Simulation summary

Compound & Symmetry & System & Functional & Remark & Result \\
\hline
rhombohedral Au1 Ca2 P1 & R3m & - & GGA-PBEsol & - & C$_{33}$ 60.44 GPa; C$_{44}$ 20.30 GPa; ν$_{VRH}$ 0.304; polycrystalline longitudinal elastic wave velocity v$_l$ 3.699 km s⁻¹; polycrystalline transverse sound velocity 1.963 km s⁻¹; elastic Debye temperature θ$_D$ 220.7 K \\
tetragonal Ba2 Cd1 F2 Se2 & P$\bar{4}$m2 & - & HSE & - & computed bandgap 2.9 eV \\
CuBTeSe & Cc & - & GGA-PBEsol & doubtful & ε(0) 12 \\
Heusler NbCo2Al & Fm-3m & -0.8% biaxial strain in the (001) plane & MACE-MPA-0 (machine-learned potential) & - & strain-induced change in total energy 0.676 meV per atom; average in-plane stress (σ$_{xx}$ + σ$_{yy}$)/2 (tensile > 0) -0.985 GPa \\
cubic Nb3 O8 W1 & Pm$\bar{3}$m & - & r²SCAN-L & - & density of states N(E) averaged over approximately E$_F$ ± 0.4 eV 1.159 states/eV per atom \\
tetragonal Au1 Ca1 Ge2 Pt1 & I$\bar{4}$m2 & - & PET-OMAD-S (machine-learned potential) & - & atomic volume 19 Å^3/atom \\
rhombohedral Ag1 Ir3 Sr2 & R$\bar{3}$m & - & GGA-PBEsol & - & bulk modulus B$_0$ 133 GPa \\
Cu2GaBS4 & I-4 & +4.5% uniaxial strain along [100], other dimensions held & r²SCAN & - & lowest ω$_{opt}$(Γ) (< 0 if imaginary) 79.93 cm⁻¹ \\